First-principles data

Compound	Symmetry	System	Functional	Remark	Conduction-band effective mass [m_e]	expt.
SnSi₂O₆	C2	using the GeSi₂O₆ cell parameters	rVV10	-	0.50	-
ordered InAl₀.₅Ga₀.₅O₃	R3	-	GGA-PBE	-	0.22	-
Nb₂O₅ (niobium(V) oxide)	Cmmm	uniaxial strain ε = +1% along [001]	GGA-PBEsol	doubtful	0.38	unstrained Nb2O5 (phase not stated): electron mass 3 m_e (density-of-states)
SiSn	F-43m	-	revPBE	doubtful: the gap is so narrow that the bands may be inverted	0.01	-
cesium gold sulfide CsAu₃S₂	P3̄m1	-	GGA-PBE	-	0.42	-
ordered Rb₀.₅Li₀.₅F	C2/c	uniaxial strain ε = +2.4% along [100]	GGA-PBEsol	-	0.54	-
BaSrHfSnO₆	F4̄3m	-	LAK	-	0.37	-
KTaO₃ (KTO)	Pm3̄m	(001)-plane biaxial strain: -3%, cell clamped out of plane	r²SCAN	-	0.40	unstrained KTaO3 (perovskite, Pm-3m): electron mass 0.8 m_e (density-of-states, Seebeck coefficient)
NaHZr₂O₅	Cm	-	SCAN	-	1.39	-
ordered Ge₀.₂₅Si₀.₇₅O₂	C2	-	r²SCAN	-	0.58	-
ordered W₀.₅Mo₀.₅O₃	P2₁/m	uniaxial strain ε = -1.6% along [010]	rev-vdW-DF2	-	0.57	-
α-sodium carbonate	-	(0001) biaxial strain, ε = +3%	GGA-PBE	-	0.60	-
SeBr	Aea2	at 2 GPa	LDA	-	0.31	-
magnesium zinc telluride MgZn₅Te₆	R3	-	GGA-PBE	-	0.10	-
GaTaN₂O	C2/m	-	GGA-PBEsol	doubtful	0.51	-
ordered Zr₀.₂₅Ti₀.₇₅O₂	P2	uniaxial strain ε = +1.6% along [001]	PBEsol+U	doubtful	4.03	-
gallium aluminum arsenide GaAl₅As₆	Pmm2	(001) biaxial strain, ε = +3%	GLLB-SC	-	0.18	-
ordered Ba₀.₅Sr₀.₅TiO₃	Amm2	uniaxial strain ε = +1.5% along [001]	GGA-PBE	-	0.66	-
ordered CdIn₀.₅Al₁.₅O₄	Cm	(001)-plane biaxial strain: +4.5%, cell clamped out of plane	GGA-PBE	-	0.22	-
tungsten molybdenum oxide W₂MoO₉	Cmmm	uniaxial [010] strain of +2.4%, laterally clamped	GGA-PBEsol	doubtful: the gap is so narrow that the bands may be inverted	0.22	-
ordered Sc₀.₅In₀.₂₅Al₀.₂₅N	R3̄m	-	SCAN	-	0.54	-
B₃NPAs	P3m1	-	LDA	doubtful	0.42	-
beta-quartz germania	-	-	r²SCAN	-	0.39	-
potassium scandium zirconium oxide KScZr₂O₆	Amm2	-	r²SCAN	-	1.63	-
ZrTiO4	P21/c	-	r²SCAN	-	1.02	-
Cd3Sn5O8	Imm2	-	PBE+D3(BJ)	doubtful: the gap is so narrow that the bands may be inverted	1.50	-
Ba2SrTi3O9	Cmmm	at 10 GPa	GLLB-SC	-	0.72	-
cubic LAO	Pm3̄m	(111) biaxial strain, ε = -2.4%	GGA-PBEsol	-	0.50	-
BiSH	P4/nmm	-	PBE+D3	-	0.17	-
lead zinc sulfide PbZnS₂	P3m1	-	mBJ	-	0.60	-
lead cadmium sulfide PbCd₄S₅	C2/m	-	r²SCAN	-	0.31	-
LaTaO₄ (lanthanum tantalate)	P4̄m2	-	r²SCAN	-	0.87	-